Computed values

| Crystal | Symmetry | Theory | Result |
|---|---|---|---|
| Cd1 Ga1 Sb1 Te1 | #160 | r²SCAN+rVV10 | pressure coefficient of the band gap dE_g/dP 102 meV/GPa; calculated V(dE_g/dV) -4.90 eV; calculated change in the smallest direct energy gap per unit volumetric strain -4.90 eV; bulk modulus of elasticity 47.8 GPa |
| F4 K2 O1 Ru1 | #55 | r2SCAN meta-GGA | mean atomic volume 15 Å^3/atom |
| bismuth zinc selenide Bi<sub>2</sub>ZnSe<sub>4</sub> | #12 | r²SCAN+rVV10 | elastic modulus c<sub>11</sub> 57.1 GPa; elastic modulus c<sub>12</sub> 19.7 GPa; elastic modulus c<sub>13</sub> 29.1 GPa; elastic modulus c<sub>22</sub> 69.0 GPa; elastic modulus c<sub>23</sub> 25.8 GPa; elastic modulus c<sub>33</sub> 52.9 GPa |
| LaBi2Sb | P4/mmm | r²SCAN+rVV10 | unscreened plasma energy of the conduction electrons 6.81 eV; lowest plasmon energy 14.14 eV; Q<sub>LSP</sub> (−ε′/ε″) at 633 nm 0.61; absorptance averaged over the solar spectrum in the opaque limit 29 %; visible light transmittance of a 10 nm film 19 %; spectral extent of optical hyperbolicity 0.00 eV |
| Mo2Se3S | P-6m2 | r²SCAN+rVV10 shifted to the HSE06 gap | n<sub>o</sub>(589 nm) 4.92; refractive index along the c axis at 589 nm 3.46 |
| Zr-Ti-Fe compound ZrTi<sub>3</sub>Fe<sub>4</sub> | #123 | r2SCAN meta-GGA | site-projected magnetic moment of Zr -0.48 Bohr magnetons; site-projected magnetic moment of Fe 2.01 Bohr magnetons |
| Ba5 O11 Sb2 | #15 | r²SCAN shifted to the HSE06 gap | index of refraction for b-polarized light (589 nm) 1.90; n (λ = 589 nm, E at 24° to a) 1.91; RI at 589 nm (26° from the c axis) 1.94 |
| scandium hafnium zirconium arsenide Sc<sub>2</sub>HfZrAs<sub>4</sub> | #10 | r2SCAN meta-GGA | occupied As 4s band center relative to the Fermi level -11.72 eV; number of electrons in occupied 4p states per As atom 3.9; occupied As 4p band center relative to the Fermi level -3.72 eV |
| potassium bismuth fluoride K<sub>2</sub>BiF<sub>5</sub> | #62 | r2SCAN meta-GGA | electric field gradient V<sub>zz</sub> at K 1.39 ×10²¹ V/m²; EFG asymmetry parameter η at the K site 0.81; K NQCC (absolute value) 2.02 MHz; highest ν<sub>NQR</sub>(K) 1.12 MHz; electric field gradient V<sub>zz</sub> at Bi -10.4 ×10²¹ V/m²; EFG asymmetry parameter η at the Bi site 0.77 |
| Mn4RhPd3 | Pmmm | r2SCAN meta-GGA | electronic DOS at the Fermi energy 0.37 per eV per atom |
| Cs2Li2US4 | C2/m | r²SCAN+rVV10 shifted to the HSE06 gap | calculated absorption onset relative to the band gap 0.18 eV; direct optical absorption onset E<sub>onset</sub> at 10 μm⁻¹ 3.18 eV; coefficient of direct absorption for 589 nm light 0.00 per μm; theoretical maximum power conversion efficiency of a 0.5 μm thick solar cell from direct absorption 6.5 % |
| dysprosium iridium germanide Dy<sub>2</sub>Ir<sub>3</sub>Ge<sub>5</sub> | #72 | r2SCAN meta-GGA | electronic DOS at the Fermi energy 0.34 per eV per atom |